Calculated properties

- tetragonal KAgCuF4 (I-4m2, tetragonal): r2SCAN+rVV10 volume 16 Å^3/atom
- trigonal V3WAl2C2 (P3m1, trigonal): r2SCAN volume 12 Å^3/atom